{"compound": "1T-TiTe2", "space_group": "P-3m1", "method": "HISS", "DOS within ~0.2 eV of EF [states/eV per atom]": 0.240, "Fermi velocity averaged over the Fermi surface [10⁵ m/s]": 4.576}
{"compound": "VTiAs2", "space_group": "Pmc21", "method": "PBEsol+SOC", "DOS within ~0.2 eV of EF [states/eV per atom]": 0.882}
{"compound": "Pd2Sn3", "space_group": "No. 194", "system": "-4.5% (10-10) biaxial strain, out-of-plane dimension fixed", "method": "r2SCAN+D3(BJ)", "DOS within ~0.2 eV of EF [states/eV per atom]": 0.254, "strain energy [meV/atom]": 70.83, "average of the two in-plane principal stresses (tension taken as positive) [GPa]": -13.40}
{"compound": "Os4Rh5", "space_group": "No. 139", "method": "PBEsol", "DOS within ~0.2 eV of EF [states/eV per atom]": 0.802, "arithmetic mean of the Voigt and Reuss shear moduli [GPa]": 214.0, "Young's modulus E in the Hill approximation [GPa]": 532.1, "C11 [GPa]": 649.2, "C12 [GPa]": 149.8, "C13 [GPa]": 237.5}
{"compound": "Ru2O2I3Br", "space_group": "C2", "method": "vdW-DF-cx", "remark": "doubtful", "DOS within ~0.2 eV of EF [states/eV per atom]": 0.501}
{"compound": "BaIn4Bi2", "space_group": "C2/m", "method": "HSE06", "DOS within ~0.2 eV of EF [states/eV per atom]": 0.434}
{"compound": "Ti2Co3Al", "space_group": "No. 123", "method": "HSE12s", "remark": "doubtful", "DOS within ~0.2 eV of EF [states/eV per atom]": 0.378, "spin polarization around the Fermi energy [%]": 35.72, "maximum local spin moment [μ_B]": 1.777}
{"compound": "Pd6Se", "space_group": "No. 166", "system": "uniaxially strained by +1% along [1-100]", "method": "r²SCAN", "remark": "doubtful: the average over energy may be far from the value at the Fermi level itself, and can even change the other way", "DOS within ~0.2 eV of EF [states/eV per atom]": 0.794}